| crystal | space group | case | method | remark | result |
|---|---|---|---|---|---|
| monoclinic HfO2 | P21/c | Cr on Hf's site, in its lowest form at each charge | r²SCAN | not checked against measurements | defect relaxation volume for q = 0 -3.7 Å³ |
| amorphous InGaZnO4 of low density (5.24 g/cm³) | - | O atom (bonded to 3 In; 3.52 Å from the defect) at an O vacancy holding one H (charge -1; as H on metal; the missing O was bonded to 2 In and 1 Zn; nearest metals In at 1.6 Å, In at 1.8 Å, Zn at 2.2 Å, Zn at 2.6 Å and In at 3.4 Å) | LAK on r²SCAN geometries | such values missed their lab check; a learned potential made the glass; metals trap two of the electrons, and in HSE06 such forms are almost never as stable as charge +1; the sign means little, as η is near 1 | NQCC C_Q for ¹⁷O 1.73 MHz |
| amorphous SiO₂ surface with an OH density of 4.1 nm⁻² | - | reaction O-H* + MoCl5 → O-MoCl4* + HCl at a full inhibitor layer of benzotriazole (bound by benzotriazole + OH* → C6H4N3* + H2O; 2.1 per nm²), cell footprint 1.45 nm² | optB88-vdW//r²SCAN+rVV10 | not checked against measurements; one patch of a glass that a learned potential made; the slab has a lower form | transition-state level, with the zero of energy at the separated reactants -0.13 eV; surface reaction barrier starting from the adsorbed state 0.93 eV; inhibitor-induced shift in transition-state energy (inhibited minus uninhibited surface, each at its best site) 0.49 eV; ΔE_rxn (separated reactants → adsorbed products) -0.36 eV; E(separated products) − E(separated reactants) -0.32 eV |
| SiH₃(NiPr₂) on the bare ruthenium (0001) surface | - | non-dissociative adsorption, θ = 0.99 nm⁻² | r²SCAN+rVV10 | this method missed its lab check; at best metastable, as a reacted form is lower in r2SCAN+rVV10 | binding energy to the surface (negative if bound) -1.07 eV |